First-principles data

Calculations on HfCl4 adsorbed on a full inhibitor layer of aniline (bound by aniline → C6H6N* + H*; 4.5 per nm²) on bare C54-phase TiSi₂(001) (1.57 nm² cell) with rev-vdW-DF2//r²SCAN+rVV10 (remark: not checked against measurements; the slab has a lower form) yield an adsorption energy for molecular (undissociated) adsorption, negative if favorable of -0.31 eV.